AlAg [P-6m2] by DFT-LDA -> density of states within about 0.4 eV of the Fermi level 0.236 states/eV per atom
Al6AsP2Sb3 [Cm] by r2SCAN+rVV10 (remark: doubtful: it includes the strain energy of another functional's geometry) -> formation energy -0.4 eV per atom
ordered Cd0.625Hg0.25Zn0.125Se [P1], neutral Se vacancy defect (site 2 of 8), 32-atom cell by GGA-PBEsol -> calculated widest gap near the Fermi level 1.003 eV, calculated gap between filled and empty levels 1.003 eV
SnCdS2 [R3m], isolated sheet, 1 layer by PBE+D3 (remark: doubtful) -> electron affinity 4.4 eV
GaSb [P3m1], neutral Ga vacancy defect, 36-atom cell by r2SCAN meta-GGA -> mean outward shift of the defect site's first shell of neighbours -0.213 Å, largest shift of a host atom 0.322 Å
Zn3Hg2CdSe6(010) surface [Cm], 12.7 Å film by PBEsol+D3 -> calculated smallest direct gap 0.870 eV
MoW2Si6(100) surface [Fmmm], 9.1 Å film by BLYP -> work function 3.9 eV
1T'-MoTe2, isolated sheet, 2 layers by PBE+D3(BJ) -> mean distance to the nearest neighbour 2.725 Å, height between the outermost atoms 10.72 Å, mean spacing of the layers 6.627 Å
Cd2TeSe [P-4m2] by GGA-PBE -> highest zone-centre vibration of the computed cell 159.8 cm⁻¹, energy of mixing from CdTe and CdSe in the F-43m structure 13.38 meV/atom
ordered CdSe0.25S0.25Te0.5 [Pm] by GGA-PBEsol -> density 5.603 g/cm³, mean distance to the nearest neighbour 2.628 Å, mean distance from Se to its 4 nearest neighbours 2.675 Å, mean distance from S to its 4 nearest neighbours 2.579 Å
alpha-quartz GeO2 [P3121], (0001) surface, 7.7 Å film by r2SCAN+rVV10 -> electron affinity 5.6 eV
SnTiNa4O6 [C2] by r2SCAN+D3(BJ) (remark: doubtful) -> hole mass (harmonic mean over directions) 4.620 m_e
KI(001) surface [Fm-3m], 14.4 Å film by GGA-PBE -> electron affinity 1.8 eV; vs experimental value: KI (Fm-3m): electron affinity 1.1 eV
Bi2Te2S [R-3m], isolated sheet, 2 layers by PET-OMat-S+D3(BJ) (machine-learned potential) -> cleavage energy 0.4 J/m²
ordered In0.75Ga0.25Se [Pm], isolated sheet, 2 layers by PBE0@PBE (remark: doubtful) -> electron affinity 4.1 eV
monoclinic AgO(001) surface, 10.7 Å film by PBE+D3(BJ) (remark: doubtful: it includes the strain energy of another functional's geometry) -> surface energy 1.1 J/m²